Calculated properties

BaMo3B3 (Pm-3n); r2SCAN meta-GGA; formation enthalpy 0.35 eV per atom
PtGaAl (R-3m); r2SCAN meta-GGA; formation enthalpy -0.81 eV per atom
monoclinic Bi₂CdS₄ (C2/m); r2SCAN+rVV10; formation enthalpy -0.50 eV per atom
cubic PbSb₂F₁₂ (Pa3̄); r2SCAN+rVV10; formation enthalpy -2.58 eV per atom
orthorhombic GeSi₆C₇ (Cmc2₁); r2SCAN meta-GGA; formation enthalpy -0.19 eV per atom
LiSrBr3 (Pnma); r2SCAN+rVV10; formation enthalpy -2.15 eV per atom
tetragonal La₂Co₂GeSi (P4/nmm), treated as non-magnetic; r2SCAN meta-GGA; formation enthalpy -0.58 eV per atom
LaNb3Mo (P4/nmm), no spin; DFT (PBE); formation enthalpy 0.11 eV per atom
orthorhombic TbNi₂BeB₅ (Imm2); r2SCAN meta-GGA; formation enthalpy -0.33 eV per atom
cubic Be₃Sb₂O₆ (I4̄3m); r2SCAN meta-GGA; formation enthalpy -2.17 eV per atom
spinel CaY₂S₄; r2SCAN meta-GGA; formation enthalpy -2.38 eV per atom
hexagonal ReNi₂P₃ (P6̄m2); r2SCAN meta-GGA; formation enthalpy -0.37 eV per atom
orthorhombic Li₅O₂Cl (Imm2); r2SCAN meta-GGA; formation enthalpy -1.94 eV per atom
tetragonal Bi₂MoO₆ (I4̄2m); r2SCAN+U; formation enthalpy -1.60 eV per atom
tetragonal Cu₂GaAlSe₄ (I4̄); r2SCAN+rVV10; formation enthalpy -0.65 eV per atom
orthorhombic PbHgF₄ (Fddd); r2SCAN meta-GGA; formation enthalpy -2.09 eV per atom
trigonal SrAl₂Si₂ (P3̄m1); r2SCAN meta-GGA; formation enthalpy -0.36 eV per atom
defect chalcopyrite MgGa₂Se₄; r2SCAN+rVV10; formation enthalpy -0.93 eV per atom
trigonal Nd₄PO₄Cl (P3̄m1); r2SCAN meta-GGA; formation enthalpy -3.13 eV per atom
orthorhombic CsPb₂Cl₅ (Cmmm); r2SCAN+rVV10; formation enthalpy -1.64 eV per atom
rhombohedral CsPt₂Ga (R3̄m); DFT (PBE); formation enthalpy -0.37 eV per atom
cubic LaLuMg₂ (Fm3̄m); r2SCAN meta-GGA; formation enthalpy -0.08 eV per atom
cubic TaTc₂As (Fm3̄m); r2SCAN meta-GGA; formation enthalpy -0.24 eV per atom
orthorhombic KSr₅TaO₈ (Immm); r2SCAN meta-GGA; formation enthalpy -2.85 eV per atom
cubic Co (Fm3̄m), treated as non-magnetic; DFT (PBE); formation enthalpy 0.20 eV per atom [measured: Co (β, fcc, Fm-3m): formation enthalpy 0.11 kcal/mol (298 K, relative to α hexagonal Co)]
β-WP₂; r2SCAN+rVV10; formation enthalpy -0.42 eV per atom
cubic Bi₄Si₃O₁₂ (I4̄3d); r2SCAN meta-GGA; formation enthalpy -2.18 eV per atom
hexagonal AcMgSi (P6₃/mmc); r2SCAN meta-GGA; formation enthalpy -0.47 eV per atom
rhombohedral LaThI₆ (R3); vdW-DF3-opt2; formation enthalpy -1.25 eV per atom
Tl8Si3Te3Se7 (P1); HSE06+D3; formation enthalpy -0.41 eV per atom
cubic Th₃Pa (Pm3̄m); DFT (PBE); formation enthalpy 0.07 eV per atom
rhombohedral SrTaN₂ (R3̄m); r2SCAN meta-GGA; formation enthalpy -1.21 eV per atom